First-principles data

formula	space group	system	functional	remark	result
Na2TlSbI6	R3	neutral Na vacancy (site 1 of 2), 30-atom cell, from the pure elements	DFT-HSE06	doubtful: it includes the strain energy of another functional's geometry	formation enthalpy 3.45 eV
IrCuIn4	No. 69	Ni on the Cu site (Ni_{Cu}), site fraction 1/4	DFT-HSE06	-	density of electronic states g(E) within roughly 0.4 eV on either side of the Fermi level 0.391 states/eV per atom
Ni5AsTe2	No. 139	-	rVV10	-	average volume per atom 17.0 Å3/atom
SrCuSi3	No. 107	neutral Cu vacancy (V_{Cu}), vs. pure elements, 25 atoms/cell	MACE-MPA-0 (machine-learned potential)	-	formation enthalpy 1.29 eV